Ca2NaRb3F9 (P-3m1)
functional: DFT-r2SCAN
resistivity–mean free path product along the worst axis: 123 ×10⁻¹⁶ Ω m²
degree of spin polarization of the current: -100 %

Sn3Pd4SrBa2 (P-4m2)
functional: DFT-r2SCAN
resistivity–mean free path product along the worst axis: 52.9 ×10⁻¹⁶ Ω m²

BaSi6 (Cmcm)
functional: DFT-r2SCAN
resistivity–mean free path product along the worst axis: 46.1 ×10⁻¹⁶ Ω m²

Ga5Zn4Ag (C2/m)
functional: DFT-r2SCAN
resistivity–mean free path product along the worst axis: 13.9 ×10⁻¹⁶ Ω m²